Calculated properties

When tetragonal HgCs2Te2 (I4/mmm) is calculated with rMGGAC, the computed band gap is 2.48 eV.
When tetragonal SnCaS2 (P4/nmm) (initial structure: P21/m) is calculated with vdW-DF3-opt2, the computed band gap is 0.38 eV.
We ran hybrid DFT (HSE06) on orthorhombic ordered Mg0.25Cd0.75Te (Amm2) and found that its computed band gap is 1.88 eV.
We ran hybrid DFT (HSE06) on CsCl3 (R-3m) and found that its computed band gap is 4.05 eV.
We ran HSE06+D3 on rhombohedral TiLi2Cl6 (R-3) (cell parameters taken from Li2HfCl6) and found that its computed band gap is 3.62 eV.
We ran r²SCAN0 on tetragonal ordered Sn0.5Ge0.5O2 (I4_1md) and found that its computed band gap is 4.64 eV.
We ran r²SCAN+D3(BJ) on InAlSe2Te (Cm) (+1.6% biaxial strain in the (001) plane, other dimensions held) (remark: doubtful: the gap is so narrow that the bands may be crossed or inverted) and found that its computed band gap is 0.10 eV.
We ran SCAN0 on wurtzite GaAs (P63mc) (-1.5% biaxial strain in the (11-20) plane) and found that its computed band gap is 2.11 eV. In the lab, unstrained GaAs (cubic, F-43m) shows a band gap of 1.35 eV.
We ran HISS on Zr2AuAl3 (R-3m) and found that its computed band gap is 0.00 eV.
We ran hybrid DFT (HSE06) on tetragonal Cu2NiNb (P4mm) and found that its computed band gap is 0.00 eV.
We ran hybrid DFT (HSE06) on tetragonal Hf3Si2 (P4/mbm) (under biaxial strain of -3% in the (110) plane) and found that its computed band gap is 0.00 eV.
When chalcostibite CuSbS2 (Pnma) (uniaxial strain ε = -1% along [001]) is calculated with DD-RSH-CAM, the computed band gap is 1.69 eV. When CuSbS2 (Pnma) is measured, the optical gap is 1.5 eV (surface oxidised to antimony oxide, optical measurements).
We ran GW (G₀W₀@r²SCAN) on triclinic ordered AgAl0.5Ga0.5STe (P1) and found that its computed band gap is 2.10 eV.
We ran DFT (r2SCAN) on trigonal PuCs2Cl6 (P-3m1) (under biaxial strain of +0.8% in the (11-20) plane) and found that its computed band gap is 1.14 eV.
When trigonal Zr2HfS2Se4 (P3m1) (under biaxial strain of -0.75% in the (0001) plane) is calculated with PBE0, the computed band gap is 1.50 eV.
When rutile SnO2 (P4_2/mnm) is calculated with WC, the computed band gap is 0.99 eV. Experiment gives SnO2 (P42/mnm) a band gap of 3.7 eV (rutile).